We ran RPBE//rev-vdW-DF2 on the dissociation of adsorbed CH3CH2OH into adsorbed CH2CH2OH and H on Ru(0001) at an EtCp precoverage of 1.9 nm⁻² (lateral cell area: 1.59 nm²) (remark: any barrier to entering the layer is left out) and found that its saddle-point energy with respect to the gaseous reactant is 1.96 eV.

We ran r2SCAN+rVV10//rev-vdW-DF2 on the elementary step HCOOH* → HCOO* + H* over Mo(110) in the presence of 1.7 adsorbed PhEt molecules per nm² (1.75 nm² cell, PhEt: ethylbenzene) (remark: the same calculation in rev-vdW-DF2 missed its lab check on clean surfaces' barriers; the search may have missed a lower arrangement of the layer; any barrier to entering the layer is left out) and found that its saddle-point energy with respect to the gaseous reactant is -1.40 eV.